DFT results

r²SCAN predicts that La2CoSn4 (Amm2) has a states at the Fermi level per eV per atom of its element (La 5d) of 0.46, a states at the Fermi level per eV per atom of its element (La 4f) of 0.066, a states at the Fermi level per eV per atom of its element (Co 3d) of 0.76, a states at the Fermi level per eV per atom of its element (Sn 5s) of 0.026 and a states at the Fermi level per eV per atom of its element (Sn 5p) of 0.20.

r²SCAN predicts that La6Ag5In (Cmmm) has a states at the Fermi level per eV per atom of its element (La 5d) of 1.15, a states at the Fermi level per eV per atom of its element (La 4f) of 0.10, a states at the Fermi level per eV per atom of its element (Ag 4d) of 0.069, a states at the Fermi level per eV per atom of its element (In 5s) of 0.034 and a states at the Fermi level per eV per atom of its element (In 5p) of 0.35.

r²SCAN predicts that Ti5Sb3N (P63/mcm) has a states at the Fermi level per eV per atom of its element (Ti 3d) of 1.09, a states at the Fermi level per eV per atom of its element (Sb 5s) of 0.011, a states at the Fermi level per eV per atom of its element (Sb 5p) of 0.076 and a states at the Fermi level per eV per atom of its element (N 2p) of 0.095.

r2SCAN+rVV10 predicts that Pd3SnTe (palladium tin telluride) (Pmmn) has a states at the Fermi level per eV per atom of its element (Pd 4d) of 0.25, a states at the Fermi level per eV per atom of its element (Sn 5s) of 0.22, a states at the Fermi level per eV per atom of its element (Sn 5p) of 0.39, a states at the Fermi level per eV per atom of its element (Te 5s) of 0.015 and a states at the Fermi level per eV per atom of its element (Te 5p) of 0.40.